Computed values

## diamond cubic Si, H_i-Au_Si complex, spin magnetic moments of 2 and 1 μB in charge states 0 and -1, respectively
DFT-r2SCAN results
remark: the spin is unsure; one vibration describes it poorly; the carrier moves to other atoms on the way, and a lower barrier may exist; such barriers missed their lab check, and real ones can be far lower
Marcus activation energy for electron capture by the defect in charge state 0: 0.07 eV

## gaseous MoO2Cl(OH), name: chloro(hydroxo)dioxomolybdenum
ωB97X-D3(BJ) results
Hirshfeld partial charge on molybdenum: 0.96 e
Hirshfeld net atomic charge of each oxygen atom bonded only to the central molybdenum atom: -0.33 e
Hirshfeld partial charge on chlorine: -0.17 e
Hirshfeld (stockholder) charge of coordinated OH: -0.13 e

## amorphous In-Ga-Zn oxide (In:Ga:Zn = 3:1:2), O atom (bonded to 1 In and 2 Ga; 3.15 Å from the defect) at an O vacancy (charge +2; the missing O was bonded to 2 In, 1 Ga and 1 Zn; nearest metals In at 2.1 Å, In at 2.3 Å, Ga at 2.4 Å, Zn at 2.9 Å and Ga at 3.3 Å)
LAK on r2SCAN geometries results
remark: such values missed their lab check; a learned potential made the glass; includes a lasting rearrangement of the glass
C_Q (e²qQ/h) of ¹⁷O: 4.36 MHz

## GaInO4Zn (P2/m, no. 10), V_O-Sn_Ga complex, ordered cation arrangement, at the O site with 2 Ga and 2 Zn nearest neighbours, mean distance 1.99 Å, net magnetization 0 μB in charge state +3 and 1 μB in charge state +2, metastable structure in charge state +3
DFT-r2SCAN results
remark: one charge is never the lowest (negative U); the pair isn't bound at some charges; one charge would lose its carrier to a band
mass-weighted structural difference ΔQ = (Σ mi ΔR_i²)^½ between charge states +3 and +2: 5.42 amu^½ Å
largest atom displacement on changing charge state, +3/+2: 0.40 Å

## the aqueous half-reaction [Ru(OH)2(H2O)4]⁺ + e⁻ ⇌ [Ru(OH)2(H2O)4]
PBE0-D3(BJ)/SMD//B3LYP-D4 with no outer waters and a literature proton hydration energy results
remark: the same calculation in ωB97M-V/SMD missed its lab check; the method's mean absolute error on like measurements is 0.38 V
E⁰ vs. standard hydrogen electrode: -1.00 V

## reactant complex of the gas-phase reaction Al(CH3CH(CH3)O)(CH3)2 + cyclo[OSiH2OSiH2OSiH2] → Al(OSiH2OSiH2OSiH2CH3)(CH3CH(CH3)O)(CH3), singlet; second reactant: a molecular model of a siloxane ring of three Si; surface modeled: silica
ωB97X-D3(BJ) results
S_rel (298 K, 1 bar, separated reactants as zero): -199.7 J/(mol K)
internuclear distance R(O–Si) of the additional bond between the two reactant fragments: 1.92 Å
Mayer bond order of the additional O–Si bond between the two reactants: 0.54
net Hirshfeld charge on the first reactant moiety: 0.05 e

## C–As pair (neutral atoms, isolated), lowest-energy state found, classical scattering from the repulsive branch, as a function of c.m. collision energy
scalar-relativistic PBE0 results
remark: not checked against measurements
momentum-transfer cross section at 100 eV: 2.27 Å²
momentum-transfer cross section at 300 eV: 1.25 Å²
momentum-transfer cross section at 1000 eV: 0.575 Å²
momentum-transfer cross section at 3000 eV: 0.242 Å²

## In2O3 (cubic, Ia-3) with 6.25% Nb occupancy of the In sublattice (1.9×10²¹ cm⁻³), neutral impurity under periodic boundary conditions, site surrounded by 6 O, site-symmetry group 2, cell held at the undoped r2SCAN lattice, without spin-orbit coupling
LAK on r2SCAN geometries results
remark: the same calculation in HSE06 missed its lab check; another form is close in energy, and other methods may prefer it
computed change in Eg on adding as many electrons to the undoped host in jellium: -0.014 eV
optical bandgap increase of the undoped host with as many excess electrons in a homogeneous neutralizing background: 1.671 eV
optical mass m_opt with the donors replaced by host atoms and jellium at the same free-electron count: 0.462 m0
unscreened plasma energy Ep of the undoped host with an equal conduction-electron density on a uniform positive background: 2.39 eV

## non-crystalline In-Zn oxide of metal composition In:Zn = 5:1, In atom (with a share of the trapped electrons; neighbours O at 2.19, 2.20, 2.27, 2.40 and 2.57 Å; nearest metal In at 2.99 Å; 1.76 Å from the defect) at an O vacancy (charge 0; the missing O was bonded to 4 In; nearest metals In at 1.8 Å, In at 2.0 Å, In at 2.8 Å, In at 2.8 Å and In at 3.7 Å)
DFT-r2SCAN results
remark: not checked against measurements; a learned potential made the glass; the structure isn't a minimum in HSE06; it may ionize in a larger cell; includes a lasting rearrangement of the glass; with the core hole its sign may differ
In 1s binding energy shift without final-state effects, relative to the In average in the defect-free film: 0.51 eV
initial-state In 1s core-level shift (CLS) from the same atom's binding energy in the pristine structure: 0.15 eV

## the reaction cyclo[C(CHC)CHCHCHCH]* → cyclo[C(CHC)CCHCHCH]* + H* on Ir(111)
rev-vdW-DF2 results
remark: this method missed its lab check
transition-state energy relative to the adsorbed reactant: 1.11 eV

## PtF6* → PtF5* + F* step on the Si-terminated PtSi(011) slab (axes b < a < c)
RPBE//rev-vdW-DF2 results
remark: this method puts whole depositions too far uphill
ΔrE for separately adsorbed species: -2.30 eV

## monoclinic HfO2 (P21/c), Fe on Hf's site, charge -1, spin 5/2, about C1 symmetry, nucleus: O with 2 Hf at 2.02 to 2.03 Å and 1 Fe at 2.06 Å, 2.06 Å from the atom with the most spin
r2SCAN on HSE06 geometries results
remark: in a test radical the isotropic part was over 25% off the all-electron value
¹⁷O A_iso: -12.7 MHz
b(¹⁷O) in A∥ = a + 2b: -3.78 MHz

## AlCl2F adsorbed on Al-terminated Al3Ti(110)
r2SCAN+rVV10//rev-vdW-DF2 results
remark: the same calculation in rev-vdW-DF2 missed its lab check on binding energies
harmonic ΔG_ads at 200 °C, 10 Pa: -0.99 eV
harmonic ΔG_ads at 300 °C, 10 Pa: -0.73 eV
harmonic ΔG_ads at 400 °C, 10 Pa: -0.47 eV

## amorphous 2:1:2 indium-gallium-zinc oxide, O atom (bonded to 2 In, 1 Ga and 1 Zn at 2.03 to 2.18 Å), pristine structure from quench run 1
LAK on r2SCAN geometries results
remark: such values missed their lab check; a learned potential made the glass
C_Q (e²qQ/h) of ¹⁷O: -2.72 MHz

## reaction Al(dmap)(CH3)* → Al(dmap)* + CH3* on Cu(111), dmap: 1-dimethylamino-2-propoxide
r2SCAN+rVV10//rev-vdW-DF2 results
remark: the same calculation in rev-vdW-DF2 missed its lab check
transition-state energy relative to the adsorbed reactant: 0.75 eV

## beta-N4Si3 (P6_3/m, no. 176), C_i defect, charge 0, spin 1, about Cs symmetry, nucleus: Si with 3 N at 1.71 to 1.74 Å and 1 C at 1.86 Å, 2.35 Å from the atom with the most spin
DD-PBE0 on HSE06 geometries results
remark: the isotropic part lacks core polarization
²⁹Si Fermi contact term: -41.9 MHz
b(²⁹Si) (A∥ = a + 2b): -3.69 MHz

## rhombohedral LaAlO3 (R-3c), Cu migration by the interstitial mechanism, path: the lowest for long-range travel, charge +1
DFT-PBEsol results
remark: an unconfirmed saddle; not checked against measurements
migration energy: 1.11 eV

## tetragonal (P42/nmc) Hf0.5Zr0.5O2 with Si on 6.25% of the cation sites, clamped to the polar phase's (111) plane at +2% biaxial strain, in its own lowest orientation, one quasi-random Hf15Zr15Si2O64 cell
DFT-PBEsol results
remark: not checked against measurements; the tetragonal cell is distorted, and is tetragonal only on average
mean electronic dielectric constant: 5.18

## the gas-phase ion-pair formation e⁻ + RuMeF3 → RuF3⁻ + CH3⁺ + e⁻
CCSD(T)//ωB97X-D3(BJ) results
remark: not checked against measurements; a ground state's spin is unsure
0 K thermochemical limit for the reaction: 8.79 eV

## freestanding (11-20)-oriented film of wurtzite AlN (P63mc, 12 cation layers thick), pristine surface
r2SCAN+rVV10 results
remark: not checked against measurements
fraction of the bulk polar displacement present at the slab centre, along the bulk polar direction: 100 %
size of the in-plane polar shift between the cation and anion sublattices in the middle of the film: 0.588 Å
magnitude of the out-of-plane cation–anion polar displacement at the film center: 0.000 Å

## Sc(cyclo[CCHCHCHCH])CpCl adsorbed on Al/Sc-terminated Al3Sc(111)
optB88-vdW//rev-vdW-DF2 results
remark: the same calculation in rev-vdW-DF2 missed its lab check
formation energy w.r.t. Sc(s) + CH4(g) + HCl(g) + H2(g): 5.56 eV

## gas-phase dissociation Et2O → CH3CH2OCH2CH2 + H, parent molecule: diethyl ether
PBE0-D3(BJ)//ωB97X-D3(BJ) results
remark: not checked against measurements
bond dissociation energy at 0 K: 4.17 eV

## structural model 3 of SiO2 on (001)-oriented Si, O atom (bonded to 2 Si at 1.60 to 1.64 Å with an angle of 149°; 3.0 Å from the defect's centre; 4.2 Å into the amorphous SiO2 from the interface) at interstitial H (charge -1; 4.5 Å into the amorphous SiO2 from the interface) in a stack
r2SCAN ΔSCF on HSE06 geometries results
remark: atoms' shifts narrowly missed their lab check; one small model of the interface
O 1s BE shift vs. the same atom without the defect: -0.87 eV

## gas-phase dissociative ionization e⁻ + SiH(OMe)3 → Si(OMe)3⁺ + H + 2 e⁻
CCSD(T)//ωB97X-D3(BJ) results
remark: not checked against measurements
0 K thermochemical limit for the reaction: 10.18 eV

## H-covered GaN(0001), neutral Zn atom on Ga's site, H on three top atoms in four, 1.05 nm² cell
r2SCAN+rVV10 results
remark: the polar slab has an unscreened field
mean length of the Zn atom's bonds to the host (in the top atomic layer (a covered site)): 1.97 Å
mean length of the Zn atom's bonds to the host (in the top atomic layer (a threefold site)): 1.94 Å
average zinc–host bond length (zinc in the third atomic layer): 2.02 Å
mean length of the Zn atom's bonds to the host (in the fifth atomic layer): 2.02 Å

## gaseous Ta(NH2), name: amidotantalum
binary-encounter-Bethe (BEB) theory on Hartree-Fock orbitals with an ωB97M-V threshold results
remark: not checked against measurements; its ionization threshold is unsure; Hartree-Fock's electronic state may differ from DFT's
total electron-impact ionization cross section at 50 eV: 9.09 Å²
total electron-impact ionization cross section at 70 eV: 9.03 Å²
total electron-impact ionization cross section at 100 eV: 8.42 Å²
total electron-impact ionization cross section at 200 eV: 6.40 Å²
total electron-impact ionization cross section at 500 eV: 3.67 Å²
total electron-impact ionization cross section at 1000 eV: 2.21 Å²

## elementary step CH3C(CH3)N* + * → CH3C(CH2)N* + H* on Mo3Si(110) with Si termination
r2SCAN+rVV10//rev-vdW-DF2 results
remark: not checked against measurements
ΔrE for separately adsorbed species: 0.17 eV

## amorphous 1:4:1 indium-gallium-zinc oxide, Ga atom (bonded to 4 O and 1 H; to 5 O without the defect; 1.97 Å from the defect) at an O vacancy holding one H (charge +1; as H on metal; the missing O was bonded to 3 Ga; nearest metals Ga at 1.8 Å, Ga at 2.0 Å, Ga at 2.2 Å, Ga at 3.1 Å and Zn at 3.1 Å)
DFT-r2SCAN results
remark: not checked against measurements; a learned potential made the glass; without the cell's charged background, about 0.2 eV higher per unit of positive charge; with the core hole its sign may differ
Ga 1s binding energy shift without final-state effects, relative to the Ga average in the defect-free film: 0.78 eV
initial-state Ga 1s core-level shift (CLS) from the same atom's binding energy in the pristine structure: 0.54 eV

## amorphous In-Ga-Zn oxide (In:Ga:Zn = 4:2:3), O atom (bonded to 2 In, 1 Ga and 1 Zn; 3.30 Å from the defect) at an O vacancy holding two H (charge +2; as one H on metal and a hydroxyl; the missing O was bonded to 4 In; nearest metals In at 2.1 Å, In at 2.3 Å, In at 2.6 Å, In at 2.6 Å and In at 3.3 Å)
DFT-r2SCAN results
remark: such values missed their lab check; a learned potential made the glass
C_Q (e²qQ/h) of ¹⁷O: -3.45 MHz
ηQ: 0.09

## Ta(110) whose terrace holds 3.3 Cl atoms per nm², etch step *TaCl3 + *Cl → TaCl4(g) (the Ta is an adatom, and takes Cl from the terrace), in-plane supercell area: 1.23 nm2
r2SCAN+rVV10 results
remark: not checked against measurements; the open-shell product is less sure
maximum energy climb along the path through desorption, from any state to a later one: 5.44 eV

## alpha-quartz O2Si, Fe_Si defect, spin magnetic moments of 5 and 4 μB in charge states -1 and -2, respectively
DD-r2SCAN results
remark: such values missed their lab check
FWHM at 0 K of the luminescence from hole capture by a centre of charge -2: 0.66 eV

## an extra Al atom in amorphous MgAl2O4, mean over cells' lowest sites
DD-PBE0 on r2SCAN geometries results
remark: not checked against measurements; a learned potential made the glass; an electronic state is unsure
donor level (0/+1) above Ev: 6.19 eV